Simulation summary

| Crystal | Space group | Theory | Result | measured |
|---|---|---|---|---|
| cubic GaZn₂Pt | Fm3̄m | DFT (r2SCAN) | density ρ 11.17 g/cm3; ΔE vs. competing phases 263 meV atom⁻¹; E_coh per atom 3.07 eV/atom; electronic DOS g(EF) 0.30 per eV per atom | - |
| cubic Al₈Sb₇N | F4̄3m | DFT-PBEsol | density ρ 4.34 g/cm3; ΔE vs. competing phases 215 meV atom⁻¹; electronic DOS g(EF) 0.27 per eV per atom | - |
| monoclinic Mo₅CaO₈ | P2₁/c | DFT (r2SCAN) | density ρ 6.70 g/cm3; ΔE vs. competing phases -53 meV atom⁻¹; E_coh per atom 5.92 eV/atom | - |
| trigonal Rh₂FeSr₄O₉ | P321 | DFT (r2SCAN) | density ρ 5.86 g/cm3; ΔE vs. competing phases -9 meV atom⁻¹; E_coh per atom 5.22 eV/atom | - |
| hexagonal Hf₂YB₆ | P6/mmm | DFT (r2SCAN) | density ρ 8.93 g/cm3; ΔE vs. competing phases -5 meV atom⁻¹; E_coh per atom 6.94 eV/atom; electronic DOS g(EF) 0.15 per eV per atom | - |
| rhombohedral InCdPS | R3m | DFT (r2SCAN) | density ρ 4.71 g/cm3; ΔE vs. competing phases 12 meV atom⁻¹; E_coh per atom 3.03 eV/atom | - |
| Rh31Zn | Pm-3m | DFT (r2SCAN) | density ρ 12.32 g/cm3; ΔE vs. competing phases 8 meV atom⁻¹; E_coh per atom 5.31 eV/atom; electronic DOS g(EF) 1.18 per eV per atom | - |
| Fe4Co | I4/mmm | DFT (r2SCAN) | density ρ 8.12 g/cm3; ΔE vs. competing phases -6 meV atom⁻¹; E_coh per atom 4.79 eV/atom; electronic DOS g(EF) 0.41 per eV per atom | - |
| rhombohedral ZnBa₄O | R3̄m | DFT (r2SCAN) | density ρ 4.36 g/cm3; ΔE vs. competing phases 184 meV atom⁻¹; E_coh per atom 2.90 eV/atom; electronic DOS g(EF) 0.64 per eV per atom | - |
| monoclinic Mg₂Si₂AsP₃ | C2 | DFT (r2SCAN) | density ρ 2.64 g/cm3; ΔE vs. competing phases 3 meV atom⁻¹; E_coh per atom 3.72 eV/atom | - |
| orthorhombic AlPd₂Sr | Pnma | DFT (r2SCAN) | density ρ 6.71 g/cm3; ΔE vs. competing phases 72 meV atom⁻¹; E_coh per atom 4.12 eV/atom; electronic DOS g(EF) 0.43 per eV per atom | - |
| barylite-1O (Be₂BaSi₂O₇) | - | r2SCAN+rVV10 | density ρ 4.07 g/cm3; ΔE vs. competing phases -45 meV atom⁻¹; E_coh per atom 6.51 eV/atom | Be2BaSi2O7 (barylite): density = 4 g/cm³ |
| V2MnCo3Ga2 | Pn-3m | DFT (r2SCAN) | density ρ 8.27 g/cm3; ΔE vs. competing phases 39 meV atom⁻¹; E_coh per atom 4.33 eV/atom; electronic DOS g(EF) 0.27 per eV per atom | - |
| trigonal MnZn₄S₅ | P3m1 | r2SCAN+rVV10 | density ρ 4.02 g/cm3; ΔE vs. competing phases 10 meV atom⁻¹; E_coh per atom 3.55 eV/atom | - |
| orthorhombic Pd₂Gd₃ | Pbam | DFT (r2SCAN) | density ρ 9.27 g/cm3; ΔE vs. competing phases 35 meV atom⁻¹; electronic DOS g(EF) 0.71 per eV per atom | - |
| orthorhombic NbHoB₄ | Pbam | DFT (r2SCAN) | density ρ 7.65 g/cm3; ΔE vs. competing phases 137 meV atom⁻¹; electronic DOS g(EF) 0.14 per eV per atom | - |
| tetragonal Ni₃Fe₂ | P4/mmm | DFT (r2SCAN) | density ρ 8.67 g/cm3; ΔE vs. competing phases 1 meV atom⁻¹; E_coh per atom 4.77 eV/atom; electronic DOS g(EF) 0.55 per eV per atom | - |
| orthorhombic Cu₂SiTe₃ | Imm2 | r2SCAN+rVV10 | density ρ 5.81 g/cm3; ΔE vs. competing phases 21 meV atom⁻¹; E_coh per atom 3.52 eV/atom; electronic DOS g(EF) 0.12 per eV per atom | Cu2SiTe3 (phase not stated): density = 5.47 g/cm³ |
| Li2ZrTeO6 | R3 | DFT (r2SCAN) | density ρ 5.11 g/cm3; ΔE vs. competing phases -3 meV atom⁻¹; E_coh per atom 5.11 eV/atom | - |
| cubic MgLu₂S₄ | Fd3̄m | DFT (r2SCAN) | density ρ 5.08 g/cm3; ΔE vs. competing phases -13 meV atom⁻¹; E_coh per atom 5.32 eV/atom | - |
| tetragonal Ga₂Pt₄Ca | I4/mmm | DFT (r2SCAN) | density ρ 13.60 g/cm3; ΔE vs. competing phases 191 meV atom⁻¹; E_coh per atom 5.02 eV/atom; electronic DOS g(EF) 0.35 per eV per atom | - |
| rhombohedral Au₇Ca₁₃ | R3̄ | DFT (r2SCAN) | density ρ 4.70 g/cm3; ΔE vs. competing phases 122 meV atom⁻¹; E_coh per atom 3.10 eV/atom; electronic DOS g(EF) 0.76 per eV per atom | - |
| tetragonal Cu₂YGe₂ | I4/mmm | DFT (r2SCAN) | density ρ 7.19 g/cm3; ΔE vs. competing phases -46 meV atom⁻¹; E_coh per atom 4.49 eV/atom; electronic DOS g(EF) 0.22 per eV per atom | - |
| trigonal Ir₃Si₂ | P3̄m1 | DFT (r2SCAN) | density ρ 14.89 g/cm3; ΔE vs. competing phases -66 meV atom⁻¹; E_coh per atom 6.82 eV/atom; electronic DOS g(EF) 0.20 per eV per atom | Ir3Si2 (hexagonal, P63/mmc): density = 15.22 g/cm³ |